DFT results

PBEsol ΔSCF on r2SCAN geometries predicts that Bi on Ge's site next to Bi on Ge's site in diamond-cubic Ge [Fd-3m] (at the measured lattice, charge 0, atom: Ge with 3 Ge at 2.42 to 2.48 Å and 1 Bi at 2.66 Å, 2.7 Å from the defect) (remark: such values missed their lab check; one k-point can split like atoms by about 0.3 eV) has a ΔE_B(Ge 2p) relative to the perfect crystal of -0.17 eV.